Calculated properties

formula  space group  system  functional  remark  result
OH-covered monoclinic HfO2(-111) (2.3 terminal OH nm⁻², 2.3 bridging OH nm⁻²)  -  band of the bend of OH bonded to two Hf (the 3rd highest in wavenumber of 5 such; 2 modes per cell) at the reacting site before the step O-H* + RuCp2 → O-Ru(C5H5)* + CpH, 1.3 nm² cell  DFT-PBEsol  not checked against measurements  infrared intensity (per cell, field normal to the surface) 7.5 km/mol
IrAl3  P6_3/mmc  Al_Ir–V_Ir defect complex  RPBE + transition-state theory with r²SCAN vibrations  the same calculation in r2SCAN missed its lab check on diffusion in compounds; its lowest form is Al vacancy plus 2 × Al on Ir's site; a lower path may exist; may depend on the cell's size; may not be converged with the cell's size; the crystal distorts easily, so it may depend on the cell; an unusually large prefactor, for which the harmonic approximation is untested  log10 of the defect's own diffusion coefficient in cm²/s at 300 °C (in the basal plane) -29.2
reaction SiH3Cl* → SiH2Cl* + H* on Ni-terminated δ-Ni2Si(100) (axes b < a < c) precovered with 5.7 Cl per nm²  -  1.05 nm² cell  harmonic transition-state theory on r²SCAN+rVV10//rev-vdW-DF2  the same calculation in rev-vdW-DF2 missed its lab check on clean surfaces' barriers; the barrier may be too high, as the path starts above the reactants' lowest state  log10 of the backward rate constant in s⁻¹ (300 °C, per site at unit coverages) 7.3; log10 of the reaction probability per collision from the gas (300 °C, if the layer doesn't block it) 0.0
clean AlN(10-10) surface  -  intact adsorbed Si2Cl6, coverage 1.08 per nm²  r²SCAN on r²SCAN+rVV10 geometries  at best metastable, as a reacted form is lower  shift of the vacuum level by the adsorbate (relative to the adsorbate-free surface) -0.61 eV